First-principles data

RuPtO<sub>4</sub> [P2<sub>1</sub>/c, No. 14], (010) slab, film thickness 4.5 Å by TM → electronic density of states near the Fermi level (within about 0.2 eV) 0.757 states/eV per atom
YbGa [Pm-3m, No. 221], (110) slab, film thickness 12.4 Å by DFT-r2SCAN (remark: doubtful: two programs disagree under PBEsol) → electronic density of states near the Fermi level (within about 0.2 eV) 0.388 states/eV per atom
NiCu<sub>5</sub>Al<sub>6</sub> [Cmmm, No. 65], (010) slab, film thickness 18.5 Å by DFT-HSE06 → electronic density of states near the Fermi level (within about 0.2 eV) 0.160 states/eV per atom
HfRhPtIn [I-4m2, No. 119] by r²SCAN+SOC → electronic density of states near the Fermi level (within about 0.2 eV) 0.240 states/eV per atom, average v<sub>F</sub> 3.533 10⁵ m/s